According to r2SCAN ΔSCF on r2SCAN+rVV10 geometries, a surface Mo atom (bonded to O and 10 Mo, and to O of the adsorbate; 1.2 Å below the adsorbate-free surface's top heavy atom; one of 2 alike) beside reacted MeSO3H (split into CH3O3S (on Mo) and H (on O)) on p(2×1)-O/Mo(110) (0.5 ML, threefold hollow) (coverage 0.89 per nm²) (remark: its lab check passed, but had no case like this; other products may be lower) has a core-level Mo 3d5/2 binding energy (from the Fermi level, calibrated to one measured line) of 228.06 eV, a core-level Mo 3d5/2 binding-energy shift (relative to the substrate's own line) of 0.17 eV, an initial-state part of the Mo 3d5/2 shift (relative to the substrate's own line) of 0.32 eV and a final-state (screening) part of the Mo 3d5/2 shift (relative to the substrate's own line) of -0.15 eV.